First-principles data

RhCu₂Ga (P4/mmm, no. 123) (+2% axial strain in the [110] direction) was studied in DFT-HSE06, where its atomic volume equals 13.0 Å³ per atom.
Within WC, Cu2Sb-type MnGeAl is found to have a density of states N(E) averaged over approximately EF ± 0.2 eV of 0.557 states/eV per atom.